DFT results

r2SCAN meta-GGA run on NbZr3C4 (R-3m) finished: imaginary part of the dielectric constant due to interband transitions at 3 eV = 13, imaginary part of the dielectric constant due to interband transitions at 5 eV = 10